Simulation summary

compound & space group & functional & result \\
\hline
trigonal HfPt2S2Se4 & P3m1 & HSE06+D3 & a-axis length 3.661 Å; unit-cell edge length c 16.96 Å; ρ_calc 8.003 g/cm3; average nearest-neighbour interatomic distance 2.497 Å; minimum first-shell distance around S 2.415 Å; longest center-to-vertex distance in the S coordination polyhedron 2.527 Å \\
trigonal BaSrHg2P2 & P-3m1 & MS-PBEl & volume 27.6 A^3/atom \\